r2SCAN+rVV10 gives CaMgBiI (space group P-3m1, trigonal) (gap: HSE06, wavelength: 589, thickness: 500) a calculated Kane energy parameter of the lowest vertical band-to-band transition of 0.00 eV.
r²SCAN gives Ba4Sr4Y4Al3SiO17N2F (space group Cm, monoclinic) (gap: HSE06, wavelength: 589, thickness: 500) a calculated Kane energy parameter of the lowest vertical band-to-band transition of 0.00 eV.
r²SCAN gives ordered Mg0.5Zn0.5Al2O4 (space group R-3m, rhombohedral) (gap: G0W0, wavelength: 193, thickness: 500) a calculated Kane energy parameter of the lowest vertical band-to-band transition of 4.77 eV.
r²SCAN gives Ca14Ac7P6NI28 (space group P3) (gap: HSE06, wavelength: 589, thickness: 500) a calculated Kane energy parameter of the lowest vertical band-to-band transition of 0.57 eV.